DFT results

SiO2 (amorphous, dried, strained and exposed Si, free OH: 1.4/nm²), C atom (in C2H6N; bonded to 3 H and N; one of 2 alike) of reacted ZrCp(NMe2)3 (split into C9H17N2Zr (on O) and C2H6N (on Si)), coverage 0.69 per nm² by PBEsol ΔSCF on r2SCAN+rVV10 geometries (remark: its lab check passed, but had no case like this; one small patch, and a learned potential made the glass; the surface is metastable, as it has a lower form; other products may be lower) -> carbon 1s ionisation energy referred to the adsorbate-free surface's vacuum level after calibration against a single measured line 291.05 eV